RPBE run on H diffusion along the coincidence interface of Rh(111) with N-terminated wurtzite AlN(000-1), 4:3 surface unit cells, twist angle 30°, in-plane strain in AlN of -0.1% and -0.1% (remark: the same calculation in r2SCAN missed its lab check; an idealized interface) finished: segregation energy from its most stable site in bulk Rh (negative if bound) = -0.13 eV
LC-ωPBE-D3(BJ)/SMD//B3LYP-D4 run on the aqueous cleavage of the Sn-O bond of Sn(CH3)2(OH)-OSn(OH)2CH3 (a cluster model of a tin-oxo resist) by HCl, 3 further explicit waters, etchant at 1 mol/L, its parts already together, a path on which the metal first binds the new group (remark: this method missed its lab check; the change with temperature is unreliable; the vibrations don't confirm a saddle; a lower path may exist; the metal has fewer neighbors than in many solids, so may react far more easily than its film; the metal may hold too few waters; ωB97M-V's barriers on metals are below measured ones; forms with a further bridge, which can be much lower, were left out) finished: log10 of the Eyring rate per bond in s⁻¹ (80 °C, 1 mol/L of preassociated etchant) = 9.1
r2SCAN ΔSCF run on amorphous oxide of In and Ga in the atomic ratio 1:1, O atom (neighbours Ga at 1.96 Å (which has 4 O), Ga at 2.00 Å (4 O), In at 2.15 Å (5 O), In at 2.23 Å (6 O); 2.98 Å from the defect) at an O vacancy (charge +2; the missing O was bonded to 1 In and 2 Ga; nearest metals In at 2.2 Å, Ga at 2.4 Å, Ga at 2.8 Å, In at 2.9 Å and In at 3.4 Å) (remark: not checked against measurements; a learned potential made the glass; includes a lasting rearrangement of the glass; without the cell's charged background, about 0.2 eV higher per unit of positive charge) finished: core-level O 1s binding-energy shift (relative to its element's mean in the defect-free film) = 1.06 eV
ωB97X-D3(BJ) run on transition state of the gas-phase reaction CoCp(CO)2 + SiF(OSiH3)3 → CoF(CO)2 + Si(OSiH3)3(cyclo[CHCHCHCHCH]), singlet path, step 1 of 2; second reactant: a molecular model of a fluoride; surface modeled: silica (remark: another of the model's groups binds in the highest saddle, which may lie too low) finished: Co-C distance (bond that the reaction breaks) = 2.05 Å, Co-C Mayer bond order (bond that the reaction breaks) = 2.18, Si-F distance (bond that the reaction breaks) = 1.78 Å, Si-F Mayer bond order (bond that the reaction breaks) = 0.71, Co-F distance (bond that the reaction forms) = 2.23 Å, Co-F Mayer bond order (bond that the reaction forms) = 0.20
PBEsol (partly with r2SCAN force constants) + T-matrix and Boltzmann transport run on AlN (aluminum nitride), substitutional gold impurity at the aluminum site (AuAl), 1×10^20 uncharged defects per cm³, each with 2 unpaired electrons, mean over directions (remark: the same calculation in r2SCAN missed its lab check; leaves out scattering by the defect's spin or reorientation; rough, as its electronic state depends on the k-points; sensitive to a small gap between the defect's levels) finished: lattice thermal conductivity at 300 K (free paths limited by boundaries to 20 nm) = 26.1 W/(m K), lattice thermal conductivity at 300 K (free paths limited by boundaries to 100 nm) = 49.1 W/(m K), lattice thermal conductivity at 300 K (free paths limited by boundaries to 1000 nm) = 66.3 W/(m K)
LDA run on perovskite BaZrO₃ with 1 Mg and 2 Nb both substituting for Zr per 8 formula units, most stable ordering found, relaxed to zero stress, space group P4/m, pc axes ordered a ≤ b ≤ c, single domain at 0 K, clamped lattice (remark: the same calculation in r2SCAN+rVV10 missed its lab check) finished: mean static permittivity = 55.2, static permittivity along a = 55.8, static permittivity along b = 55.8, static permittivity along c = 54.0
RPBE//rev-vdW-DF2 run on surface-bound O₂ on aluminum-terminated NiAl(100) (remark: the same calculation in rev-vdW-DF2 missed its lab check; some starts fell apart, so it may be short-lived) finished: adsorption energy (negative if bound) = -3.27 eV, formation energy (against H2O(g) and H2(g)) = 1.45 eV
ωB97X-D3(BJ) run on metathesis reaction PtHF₅ + SiH₄ → PtH₂F₄ + SiH₃F in the gas phase (remark: a species has a lower, rearranged form) finished: reaction entropy at 298 K and 1 bar = 14.1 J/(mol K), zero-point contribution to the reaction enthalpy = 7.6 kJ/mol
rev-vdW-DF2 run on Si₃H₈ adsorbed on (111)-oriented, Ni/Si-terminated NiSi after prior adsorption of 6.9 Cl atoms per nm², cell cross-section 1.16 nm^2 (remark: an adsorbed state may be short-lived) finished: net Bader charge on the adsorbate = 0.17 e, work function change on adsorption = -0.44 eV, highest harmonic wavenumber of the adsorbate = 2181 cm-1
DD-PBE0 on HSE06 geometries run on monoclinic zirconia (No. 14), complex of a substitutional niobium impurity at the zirconium site and a substitutional gallium impurity at the zirconium site (NbZr–GaZr), charge -1, spin 1/2, about C1 symmetry, nucleus: Ga with 5 O at 1.93 to 2.09 Å, part of the defect, 3.15 Å from the atom with the most spin (remark: the isotropic part lacks core polarization) finished: isotropic ⁶⁹Ga hyperfine coupling a = 115 MHz, axial ⁶⁹Ga hyperfine coupling b (A∥ = a + 2b) = 1.04 MHz
PBEsol run on ZnO with 4.17% cation-site Ge doping compensated by 4.17% cation-site vacancies in the layered-hexagonal (h-BN-type) phase, layers held planar, fully relaxed, single Zn₄₄Ge₂O₄₈ SQS (remark: not checked against measurements) finished: lattice constant a = 3.408 Å, lattice constant c = 4.471 Å
RPBE//rev-vdW-DF2 run on reaction Ti(N(CH3)2)3(Cp)* → Ti(cyclo[CCHCHCHCH])(N(CH3)2)3* + H* on Si-terminated C54-TiSi2(111) precovered with 3.3 N(CH3)2 per nm², cell cross-section 1.82 nm^2 (remark: the barrier may be far too high, as the top wasn't joined to the reactant; no saddle, as the path falls straight to the products) finished: energy of the proposed path's top relative to the gas-phase reactant = 2.93 eV